1. slab model of the cubic ZrO2 (100) surface (Fm-3m, free-standing, 2 cation layers), clean surface, symmetry-constrained: r2SCAN+rVV10 (remark: not checked against measurements; keeps its phase only while its symmetry is held; the k-mesh can miss a band edge) electron affinity (from the bulk band edge, mean of both faces) 4.59 eV
2. a free-standing (111) film of 6 cation layers cut from polar orthorhombic (Pca21) Hf0.5Zr0.5O2, polar axis c, Hf and Zr in alternate planes, 1×2 cell, with 2 × (OH⁻ added on the positive face and H⁺ added on the negative face) per 91 Å² cell: one-shot HSE06 on r2SCAN+rVV10 orbitals and geometries (remark: not checked against measurements; sensitive to the arrangement of H; the k-mesh can miss a band edge) electron affinity (from the bulk band edge, polarization's positive face) 1.99 eV, electron affinity (from the bulk band edge, polarization's negative face) 1.35 eV
3. (001) slab in vacuum with 6 cation layers cleaved from bulk θ-Al2O3 (space group C2/m), orientation referred to a 11.8 Å × 2.9 Å × 5.6 Å cell, 2×1 periodic cell, after adsorption of 2 HF per 34 Å² on each face: one-shot HSE06 on r2SCAN+rVV10 orbitals and geometries (remark: not checked against measurements; sensitive to the arrangement of H; the k-mesh can miss a band edge) electron affinity (from the bulk band edge, mean of both faces) 2.50 eV
4. a free-standing (101) film of 6 cation layers cut from polar orthorhombic (Pca21) HfO2, polar axis c, with 1 × (F⁻ added on the positive face and O replaced by F on the negative face) per 36 Å² cell: r2SCAN+rVV10 (remark: not checked against measurements; the k-mesh can miss a band edge) electron affinity (from the bulk band edge, polarization's positive face) 2.42 eV, electron affinity (from the bulk band edge, polarization's negative face) 2.83 eV
5. a free-standing (100) film of 6 cation layers cut from rutile (P42/mnm) TiO2, 2×2 cell, with 2 × (O added as a peroxide) on each face per 54 Å² cell: r2SCAN+rVV10 (remark: not checked against measurements; the k-mesh can miss a band edge) electron affinity (from the bulk band edge, mean of both faces) 5.54 eV